Calculated properties

IrSi on Si(111), with segregated F was studied in DFT-r2SCAN, where its interface energy equals -0.33 J/m².